r2SCAN+rVV10 predicts that MnHfF6 (R-3) (on the lattice of MnTiF6) has a net spin moment of 0.62 Bohr magnetons per atom.
hybrid DFT (HSE06) gives Bi₄O₄TeS (Cmmm) a calculated band gap of 0.87 eV.